DFT results

With BLYP, we obtain for Te(i)^{×} in HfPtPd2Te8 in P3m1, trigonal (36-atom cell) a density of states within about 0.4 eV of the Fermi level of 0.424 states/eV per atom.